{"formula": "DMAS on bare Ir(111)", "case": "coverage 0.98 per nm², reacted: split into SiC2H6N (on Ir) and 3 × H (on Ir), 3 Si-H bonds opened", "xc": "r2SCAN+rVV10", "minimum Si-Ir distance between adsorbate Si and surface Ir [angstrom]": 2.29, "minimum H-Ir distance between adsorbate H and surface Ir [angstrom]": 1.59}
{"formula": "SiF2CH3* on Si-terminated IrSi(011) (setting with b < a < c)", "xc": "rev-vdW-DF2", "remark": "some starts fell apart, so it may be short-lived", "nearest surface Ir distance from adsorbate Si [angstrom]": 2.30, "shortest Si_ads–Si_surf distance [angstrom]": 2.78, "nearest surface Si distance from adsorbate F [angstrom]": 1.89, "C–H bond length in the adsorbate [angstrom]": 1.10, "C–Si bond length in the adsorbate [angstrom]": 1.86, "r_max(Si–F), adsorbate-internal bonds [angstrom]": 1.82}